DFT-HSE06 run on trigonal tungsten titanium nitride (W5TiN6) (No. 156) finished: density of states within about 0.4 eV of the Fermi level = 0.434 states/eV per atom
DFT-PBEsol run on tetragonal SrMgAu5 intermetallic (No. 119) finished: volume = 19.6 Å³ per atom